First-principles data

MoReS<sub>4</sub> (Pmma, No. 51) (at 2 GPa) was studied in PBE+rVV10L, where its density of states within about 0.4 eV of the Fermi level equals 0.404 states/eV per atom. Within DFT-PBEsol, Al<sub>11</sub>In (Amm2, No. 38) is found to have a density of states within about 0.4 eV of the Fermi level of 0.398 states/eV per atom. MoV<sub>3</sub>Ta<sub>2</sub>C<sub>6</sub> (P3m1, No. 156) was studied in DFT-r2SCAN, where its density of states within about 0.4 eV of the Fermi level equals 0.458 states/eV per atom. stage-1 rubidium graphite (+1.2% uniaxial strain along [010]) was studied in DFT-r2SCAN (remark: doubtful), where its density of states within about 0.4 eV of the Fermi level equals 0.177 states/eV per atom.